DFT results

crystal & space group & method & remark & result \\
\hline
Mg4Zr4Pd3Pt5 & Cm & SevenNet-l3i5 (machine-learned potential) & - & shear modulus (Hill average) 26.42 GPa; Young's modulus (Hill average) 74.09 GPa; highest zone-centre vibration of the computed cell 305.5 cm⁻¹; energy of mixing from MgZrPd2 and MgZrPt2 in the P63/mmc structure -18.17 meV/atom; Poisson's ratio (Hill average) 0.402; longitudinal speed of sound in a polycrystal 4.032 km/s \\
TiAu$_2$Cu & P4/mmm, tetragonal & EAM (force field) & doubtful: it relaxed to a cell whose proportions differ from the given one's by over 8% & shear modulus (Hill average) 22.04 GPa; Young's modulus (Hill average) 62.31 GPa; elastic constant C11 146.1 GPa; elastic constant C12 95.77 GPa; elastic constant C13 118.9 GPa; elastic constant C33 122.5 GPa \\
W2MoCrC3N & P1 & PET-OMat-S (machine-learned potential) & - & shear modulus (Hill average) 231.7 GPa; Young's modulus (Hill average) 569.2 GPa; highest zone-centre vibration of the computed cell 713.0 cm⁻¹; energy of mixing from W2MoCrN4 and W2MoCrC4 in the P-62m structure -29.20 meV/atom; Poisson's ratio (Hill average) 0.228; longitudinal speed of sound in a polycrystal 7.466 km/s \\
Pt$_2$NiIn$_4$ & R$\bar{3}$m, rhombohedral & PET-OMat-S (machine-learned potential) & - & shear modulus (Hill average) 21.52 GPa; Young's modulus (Hill average) 59.72 GPa; elastic constant C11 103.0 GPa; elastic constant C12 72.43 GPa; elastic constant C13 82.20 GPa; elastic constant C33 132.4 GPa \\
MgYAu2 & P4/mmm & MACE-MPA-0 (machine-learned potential) & - & shear modulus (Hill average) 28.66 GPa; Young's modulus (Hill average) 74.67 GPa; elastic constant C11 100.7 GPa; elastic constant C12 52.23 GPa; elastic constant C13 47.08 GPa; elastic constant C33 79.67 GPa \\
Ni3Ag5 & Cmmm & SevenNet-l3i5 (machine-learned potential) & - & shear modulus (Hill average) 36.94 GPa; Young's modulus (Hill average) 101.1 GPa; highest zone-centre vibration of the computed cell 215.8 cm⁻¹; Poisson's ratio (Hill average) 0.368; longitudinal speed of sound in a polycrystal 4.286 km/s; transverse speed of sound in a polycrystal 1.960 km/s \\
Sr$_4$Pt$_4$InGaSn$_6$ & P1, triclinic & PET-MAD-S 1.6 (machine-learned potential) & - & shear modulus (Hill average) 24.89 GPa; Young's modulus (Hill average) 65.03 GPa; highest zone-centre vibration of the computed cell 171.3 cm⁻¹; energy of mixing from Sr2Pt2InSn3 and Sr2Pt2GaSn3 in the Cm structure 2.128 meV/atom; Poisson's ratio (Hill average) 0.306; longitudinal speed of sound in a polycrystal 3.242 km/s \\
Y$_2$Cu$_2$Te & P$\bar{6}$m2, hexagonal & SevenNet-0 (machine-learned potential) & - & shear modulus (Hill average) 22.64 GPa; Young's modulus (Hill average) 60.38 GPa; elastic constant C11 89.38 GPa; elastic constant C12 55.92 GPa; elastic constant C13 43.45 GPa; elastic constant C33 82.21 GPa \\
CsRbSr$_2$Cl$_6$ & Cmmm, orthorhombic & DFT (r2SCAN) & - & shear modulus (Hill average) 10.26 GPa; Young's modulus (Hill average) 26.77 GPa; Poisson's ratio (Hill average) 0.304; longitudinal speed of sound in a polycrystal 3.549 km/s; transverse speed of sound in a polycrystal 1.883 km/s; elastic Debye temperature 191.9 K \\
Al$_5$P$_4$Sb & Cm, monoclinic & PET-OMat-S (machine-learned potential) & - & shear modulus (Hill average) 40.77 GPa; Young's modulus (Hill average) 103.1 GPa; Poisson's ratio (Hill average) 0.265; Vickers hardness (empirical estimate) 6.156 GPa; longitudinal speed of sound in a polycrystal 6.728 km/s; transverse speed of sound in a polycrystal 3.804 km/s \\
NiPt$_2$AgCu$_4$ & Pmm2, orthorhombic & SevenNet-l3i5 (machine-learned potential) & - & shear modulus (Hill average) 47.96 GPa; Young's modulus (Hill average) 131.3 GPa; highest zone-centre vibration of the computed cell 253.1 cm⁻¹; energy of mixing from Ni3AgCu4 and Pt3AgCu4 in the Pmm2 structure -5.430 meV/atom; Poisson's ratio (Hill average) 0.369; longitudinal speed of sound in a polycrystal 4.306 km/s \\
Ba$_4$Mg$_4$Bi$_2$SbAsH$_4$ & Pm, monoclinic & DFT (PBEsol) & - & shear modulus (Hill average) 23.06 GPa; Young's modulus (Hill average) 56.31 GPa; highest zone-centre vibration of the computed cell 837.3 cm⁻¹; energy of mixing from Ba2Mg2BiSbH2 and Ba2Mg2BiAsH2 in the P21/m structure 2.250 meV/atom; Poisson's ratio (Hill average) 0.221; longitudinal speed of sound in a polycrystal 3.450 km/s \\
Cs$_2$KHSe$_2$O$_8$ & C2/m, monoclinic & DFT (PBEsol) & - & shear modulus (Hill average) 8.89 GPa; Young's modulus (Hill average) 23.06 GPa; highest zone-centre vibration of the computed cell 1521 cm⁻¹; Poisson's ratio (Hill average) 0.297; longitudinal speed of sound in a polycrystal 2.823 km/s; transverse speed of sound in a polycrystal 1.517 km/s \\
Ga$_4$Al$_3$In$_3$P$_4$Sb$_6$ & Cm, monoclinic & PET-OMat-S (machine-learned potential) & - & shear modulus (Hill average) 27.03 GPa; Young's modulus (Hill average) 68.87 GPa; highest zone-centre vibration of the computed cell 348.9 cm⁻¹; energy of mixing from Ga2Al3P2Sb3 and Ga2In3P2Sb3 in the R3m structure -0.066 meV/atom; Poisson's ratio (Hill average) 0.274; Vickers hardness (empirical estimate) 4.082 GPa \\
NaSr$_2$O$_6$I & Fm$\bar{3}$m, cubic & MACE-MPA-0 (machine-learned potential) & - & shear modulus (Hill average) 50.19 GPa; Young's modulus (Hill average) 124.5 GPa; elastic constant C11 163.9 GPa; elastic constant C12 37.69 GPa; elastic constant C44 43.06 GPa; Poisson's ratio (Hill average) 0.240 \\
Y$_5$ScP$_2$As$_3$Sb & Cm, monoclinic & PET-OMat-S (machine-learned potential) & - & shear modulus (Hill average) 46.00 GPa; Young's modulus (Hill average) 114.1 GPa; highest zone-centre vibration of the computed cell 276.6 cm⁻¹; energy of mixing from Sc6P2As3Sb and Y6P2As3Sb in the C2/m structure 22.03 meV/atom; Poisson's ratio (Hill average) 0.240; longitudinal speed of sound in a polycrystal 5.132 km/s \\
CsRbCaH$_4$ & Cmcm, orthorhombic & MACE-MPA-0+D3(BJ) (machine-learned potential) & - & shear modulus (Hill average) 13.45 GPa; Young's modulus (Hill average) 34.03 GPa; highest zone-centre vibration of the computed cell 1300 cm⁻¹; energy of mixing from Cs2CaH4 and Rb2CaH4 in the I4/mmm structure 3.161 meV/atom; Poisson's ratio (Hill average) 0.265; longitudinal speed of sound in a polycrystal 3.796 km/s \\
BeCdSi$_2$P$_4$ & I$\bar{4}$, tetragonal & PET-OMat-S+D3(BJ) (machine-learned potential) & - & shear modulus (Hill average) 51.06 GPa; Young's modulus (Hill average) 128.7 GPa; elastic constant C11 137.0 GPa; elastic constant C12 64.89 GPa; elastic constant C13 66.74 GPa; elastic constant C33 133.1 GPa \\
Sr$_2$ZnPAs & P2$_1$/m, monoclinic & PET-MAD-S 1.6 (machine-learned potential) & - & shear modulus (Hill average) 12.35 GPa; Young's modulus (Hill average) 33.52 GPa; Poisson's ratio (Hill average) 0.357; longitudinal speed of sound in a polycrystal 3.666 km/s; transverse speed of sound in a polycrystal 1.728 km/s; elastic Debye temperature 191.1 K \\
zinc metasilicate & Pnma, orthorhombic & rigid-ion Morse (force field) & - & shear modulus (Hill average) 117.1 GPa; Young's modulus (Hill average) 302.6 GPa; highest zone-centre vibration of the computed cell 938.1 cm⁻¹; Poisson's ratio (Hill average) 0.292; longitudinal speed of sound in a polycrystal 8.524 km/s; transverse speed of sound in a polycrystal 4.620 km/s \\
Sn$_4$RuP$_4$ & P1, triclinic & PET-OMat-S (machine-learned potential) & - & shear modulus (Hill average) 46.90 GPa; Young's modulus (Hill average) 117.3 GPa; highest zone-centre vibration of the computed cell 345.4 cm⁻¹; Poisson's ratio (Hill average) 0.251; longitudinal speed of sound in a polycrystal 4.962 km/s; transverse speed of sound in a polycrystal 2.863 km/s \\
Cs$_3$RbPt$_2$Bi$_4$ & Amm2, orthorhombic & PET-OMat-S (machine-learned potential) & - & shear modulus (Hill average) 6.02 GPa; Young's modulus (Hill average) 15.76 GPa; highest zone-centre vibration of the computed cell 171.0 cm⁻¹; Poisson's ratio (Hill average) 0.309; longitudinal speed of sound in a polycrystal 1.806 km/s; transverse speed of sound in a polycrystal 0.950 km/s \\
HgZnSe$_2$ & Pna2$_1$, orthorhombic & DFT (PBEsol) & - & shear modulus (Hill average) 19.68 GPa; Young's modulus (Hill average) 52.98 GPa; Poisson's ratio (Hill average) 0.346; longitudinal speed of sound in a polycrystal 3.468 km/s; transverse speed of sound in a polycrystal 1.683 km/s; elastic Debye temperature 191.8 K \\
In$_4$Au$_8$BiSb$_3$ & Fmm2, orthorhombic & PET-OMat-S (machine-learned potential) & - & shear modulus (Hill average) 13.71 GPa; Young's modulus (Hill average) 38.53 GPa; highest zone-centre vibration of the computed cell 158.7 cm⁻¹; energy of mixing from InAu2Bi and InAu2Sb in the Pmma structure -1.906 meV/atom; Poisson's ratio (Hill average) 0.405; longitudinal speed of sound in a polycrystal 2.767 km/s \\